{"formula": "CuAlTeSe", "sg": "Cc", "xc": "r²SCAN", "occupation n_3d per Cu atom": 9.8, "Cu 3d-band center vs. VBM (occupied states) [eV]": -1.84, "occupation n_3p per Al atom": 1.7, "occupation n_5s per Te atom": 1.7, "Te 5s-band center vs. VBM (occupied states) [eV]": -11.76, "occupation n_5p per Te atom": 4.5}
{"formula": "Au2VBr6", "sg": "C2/c", "xc": "r²SCAN+U+rVV10", "occupation n_5d per Au atom": 9.7, "mean energy of the filled gold 5d states measured from the Fermi level [eV]": -2.71, "occupation n_3d per V atom": 3.5, "mean energy of the filled vanadium 3d states measured from the Fermi level [eV]": -2.68, "occupation n_4p per Br atom": 5.3, "mean energy of the filled bromine 4p states measured from the Fermi level [eV]": -2.77}
{"formula": "CuMg30AlO32", "sg": "P4/mmm", "xc": "r²SCAN", "occupation n_3d per Cu atom": 9.9, "Cu 3d-band center vs. VBM (occupied states) [eV]": -0.70, "occupation n_3p per Al atom": 0.7, "Al 3p-band center vs. VBM (occupied states) [eV]": -7.37, "occupation n_2p per O atom": 5.5, "O 2p-band center vs. VBM (occupied states) [eV]": -5.52}
{"formula": "TlH2PO3", "sg": "Pna21", "xc": "r²SCAN", "occupation n_3p per P atom": 1.5, "P 3p-band center vs. VBM (occupied states) [eV]": -5.72, "occupation n_2p per O atom": 5.0, "O 2p-band center vs. VBM (occupied states) [eV]": -3.15}
{"formula": "LaRuSb3", "sg": "Pbcm", "xc": "r²SCAN+rVV10", "occupation n_5s per Sb atom": 1.6, "mean energy of the filled antimony 5s states measured from the Fermi level [eV]": -9.62, "occupation n_5p per Sb atom": 3.3, "mean energy of the filled antimony 5p states measured from the Fermi level [eV]": -3.21}
{"formula": "Zr2AuGa", "sg": "P4/mmm", "xc": "r²SCAN", "occupation n_4p per Ga atom": 2.5, "mean energy of the filled gallium 4p states measured from the Fermi level [eV]": -2.68}
{"formula": "VP2H8Br6", "sg": "I4/m", "xc": "r²SCAN+rVV10", "occupation n_3d per V atom": 3.5, "V 3d-band center vs. VBM (occupied states) [eV]": -2.33, "occupation n_3p per P atom": 3.1, "P 3p-band center vs. VBM (occupied states) [eV]": -5.66, "occupation n_1s per H atom": 0.7, "H 1s-band center vs. VBM (occupied states) [eV]": -5.66}
{"formula": "Cu3Au-type La3In", "xc": "r²SCAN", "occupation n_5d per La atom": 2.3, "mean energy of the filled lanthanum 5d states measured from the Fermi level [eV]": -1.03, "occupation n_4f per La atom": 0.1, "mean energy of the filled lanthanum 4f states measured from the Fermi level [eV]": -0.73, "occupation n_5s per In atom": 1.2, "mean energy of the filled indium 5s states measured from the Fermi level [eV]": -5.15}
{"formula": "La2Rh3PdGe4", "sg": "P-4m2", "xc": "r²SCAN", "occupation n_4d per Pd atom": 9.2, "mean energy of the filled palladium 4d states measured from the Fermi level [eV]": -3.68, "occupation n_4s per Ge atom": 1.4, "mean energy of the filled germanium 4s states measured from the Fermi level [eV]": -9.02, "occupation n_4p per Ge atom": 2.7, "mean energy of the filled germanium 4p states measured from the Fermi level [eV]": -3.29}
{"formula": "Th2Rh5Ge2", "sg": "P4/mmm", "xc": "r²SCAN", "occupation n_6d per Th atom": 2.6, "mean energy of the filled thorium 6d states measured from the Fermi level [eV]": -3.09, "occupation n_5f per Th atom": 0.7, "mean energy of the filled thorium 5f states measured from the Fermi level [eV]": -2.09, "occupation n_4d per Rh atom": 8.3, "mean energy of the filled rhodium 4d states measured from the Fermi level [eV]": -2.61}
{"formula": "Ba8As3NI4", "sg": "R-3m", "xc": "r²SCAN+rVV10", "occupation n_2p per N atom": 4.7, "N 2p-band center vs. VBM (occupied states) [eV]": -0.29, "occupation n_5p per I atom": 5.7, "I 5p-band center vs. VBM (occupied states) [eV]": -3.59}
{"formula": "Pd5Cu2Au5", "sg": "C2/m", "xc": "r²SCAN", "occupation n_4d per Pd atom": 9.4, "mean energy of the filled palladium 4d states measured from the Fermi level [eV]": -2.18, "occupation n_3d per Cu atom": 9.8, "mean energy of the filled copper 3d states measured from the Fermi level [eV]": -2.08, "occupation n_5d per Au atom": 9.7, "mean energy of the filled gold 5d states measured from the Fermi level [eV]": -4.18}
{"formula": "La4Pd12Al", "sg": "Im-3m", "xc": "r²SCAN", "occupation n_5d per La atom": 2.0, "mean energy of the filled lanthanum 5d states measured from the Fermi level [eV]": -3.35, "occupation n_4f per La atom": 0.2, "mean energy of the filled lanthanum 4f states measured from the Fermi level [eV]": -2.94, "occupation n_4d per Pd atom": 9.3, "mean energy of the filled palladium 4d states measured from the Fermi level [eV]": -3.33}
{"formula": "Ru4CuGa5", "sg": "P4/mmm", "xc": "r²SCAN", "occupation n_4d per Ru atom": 7.5, "mean energy of the filled ruthenium 4d states measured from the Fermi level [eV]": -2.12, "occupation n_3d per Cu atom": 9.7, "mean energy of the filled copper 3d states measured from the Fermi level [eV]": -3.77, "occupation n_4s per Ga atom": 1.0, "mean energy of the filled gallium 4s states measured from the Fermi level [eV]": -7.54}
{"formula": "C2H9CoNO7P2", "sg": "P-1", "xc": "r²SCAN+U+rVV10", "occupation n_2p per N atom": 4.3, "N 2p-band center vs. VBM (occupied states) [eV]": -7.21, "occupation n_1s per H atom": 0.5, "H 1s-band center vs. VBM (occupied states) [eV]": -6.55, "occupation n_3d per Co atom": 7.2, "Co 3d-band center vs. VBM (occupied states) [eV]": -2.18}
{"formula": "Sc2NbZn", "sg": "P4/mmm", "xc": "r²SCAN", "occupation n_3d per Sc atom": 2.0, "mean energy of the filled scandium 3d states measured from the Fermi level [eV]": -1.45, "occupation n_4d per Nb atom": 4.4, "mean energy of the filled niobium 4d states measured from the Fermi level [eV]": -1.44, "occupation n_3d per Zn atom": 9.9, "mean energy of the filled zinc 3d states measured from the Fermi level [eV]": -7.35}